Simulation summary

vacuum-separated HfO2 (112) slab containing 3 cation planes and constructed from the tetragonal structure (space group P42/nmc), 3.6 x 3.6 x 5.2 Å reference cell for hkl, uncovered surfaces, symmetry kept fixed by one-shot HSE06 on r2SCAN+rVV10 orbitals and geometries (remark: not checked against measurements) → energy of the crystal that it was cut from relative to the bulk monoclinic (P21/c) phase 155.5 meV per cation
vacuum-separated Hf0.5Zr0.5O2 (001) slab containing 2 cation planes and constructed from the tetragonal structure (space group P42/nmc), indexing cell 3.6 × 3.6 × 5.2 Å, alternate-plane Hf/Zr order, substitution per face: 2 × (2 F for one O) per 26 Å² by LDA on r2SCAN+rVV10 geometries (remark: not checked against measurements) → energy of the crystal that it was cut from relative to the bulk monoclinic (P21/c) phase 84.5 meV per cation
vacuum-separated ZrO2 (100) slab containing 8 cation planes and constructed from the tetragonal structure (space group P42/nmc), indexed using lattice constants 3.6 × 3.6 × 5.2 Å, double-sided O adsorption as peroxo species, +3 O per face per lateral cell of 37 Å² by LDA on r2SCAN+rVV10 geometries (remark: not checked against measurements) → energy of the crystal that it was cut from relative to the bulk monoclinic (P21/c) phase 54.7 meV per cation